Computed values

## wurtzite GaN co-doped with Mg (16.7% of cation sites) and Hf (16.7% of cation sites), (0001) film, 0% epitaxial strain, one Ga32Mg8Hf8N48 SQS supercell, single-domain state
PBEsol results
remark: the same calculation in r2SCAN+rVV10 missed its lab check
piezoelectric constant d33,f of a clamped film (along its normal): 6.71 pm/V